First-principles data

With HSE06-D3(BJ)//r²SCAN+rVV10 with a ωB97M-V cluster correction, we obtain for the reaction O-Ge(OEt)3* + Te(SiMe3)2 → O-Ge(OEt)2(Te(SiMe3))* + SiMe3(OEt) (ligand swap with a co-reactant; following O-H* + Ge(OEt)4 → O-Ge(OEt)3* + EtOH; the grafted Ge is bonded to one O of the surface) on OH-terminated α-cristobalite SiO2(101) with 4.9 OH nm⁻² as single silanols (cell area 1.63 nm²) (remark: not checked against measurements) an activation barrier (from the adsorbed state) of 1.57 eV, a transition-state energy (relative to the separated reactants) of 0.80 eV, a reverse barrier (from the adsorbed products) of 2.30 eV and an overall barrier (largest rise from any state to a later one, desorption included) of 1.57 eV.